We ran DFT-LDA on Ga3SbSe2Te4 (Pm) and found that its onset energy of strong light absorption (abs. coeff. 10/μm) is 0.953 eV, its reflectivity at 589 nm is 47.68 %, its refractive index at a wavelength of 589 nm is 4.644, its refractive index at a wavelength of 193 nm is 1.346 and its k at 193 nm is 2.092.